First-principles data

We ran DFT-HSE06 on Cr2AlC (chromium aluminum carbide) [No. 12] and found that its net spin moment is 1.40 μB/atom. When K2YO6Cl [No. 225] is calculated with DFT-PBEsol, the B0 is 128 GPa. We ran DFT-PBEsol on Mg2CdZnSe2S2 [C2] and found that its computed bandgap energy is 1.89 eV. We ran PET-OMat-S (machine-learned potential) on CaLaPd2As2 (calcium lanthanum palladium arsenide) [No. 164] and found that its arithmetic mean of the Voigt and Reuss shear moduli is 26.93 GPa, its Young's modulus (Voigt–Reuss–Hill average) is 72.16 GPa, its C11 is 144.2 GPa, its C12 is 94.23 GPa, its C13 is 42.86 GPa and its C33 is 82.71 GPa. When intermetallic ZrMn2 [No. 139] is calculated with SCAN, the atomic volume is 14.0 Å^3/atom. When Cu2AlBSe4 [No. 82] (-1.5% uniaxial deformation along [001]) is calculated with DFT-HSE06, the a-axis lattice constant is 5.497 Å, the c is 10.24 Å, the ρ is 5.161 g cm⁻³, the average nearest-neighbor distance ⟨dNN⟩ is 2.205 Å, the shortest center-to-vertex distance in the Al coordination polyhedron is 2.395 Å and the maximum distance from Al to its first-shell neighbors is 2.395 Å. We ran DFT-HSE06 on LaPt3Zn2 [P6/mmm] (remark: without LO-TO splitting) and found that its highest optical phonon frequency at Γ is 251 cm^-1. When ordered Sn0.5Ge0.5 [No. 164] is calculated with DFT-r2SCAN, the ρ is 5.475 g cm⁻³, the average nearest-neighbor distance ⟨dNN⟩ is 2.626 Å, the a-axis lattice constant is 4.312 Å, the c is 7.208 Å and the mean distance d_avg of the 4 nearest atoms from the Sn site is 2.727 Å. When Sr2LuAsO6 [C2/m] is calculated with DFT-PBEsol, the Debye temperature ΘD from the average sound velocity is 404.3 K. We ran DFT-PBEsol on sphalerite zinc telluride (+1.2% uniaxial deformation along [110]) and found that its strain energy Es is 0.618 meV/atom and its tension-positive uniaxial stress is 0.761 GPa. When Ag3WO3F3 [No. 146] is calculated with Hartree-Fock (remark: doubtful: it relaxed to a cell whose proportions differ from the given one's by over 8%), the arithmetic mean of the Voigt and Reuss shear moduli is 12.58 GPa, the Young's modulus (Voigt–Reuss–Hill average) is 34.29 GPa, the C11 is 75.41 GPa, the C12 is 44.13 GPa and the C13 is 28.68 GPa. When intermetallic TaVGa [No. 74] (under biaxial strain of -0.5% in the (100) plane) is calculated with HSE12s, the atomic volume is 15.0 Å^3/atom.